DFT results

According to rMS-RPBEl, Ti-site Zn (Zn(Ti)) in Ti2C (#141) (1/16 substitution) has a density of states within about 0.4 eV of the Fermi energy of 0.562 states/eV per atom.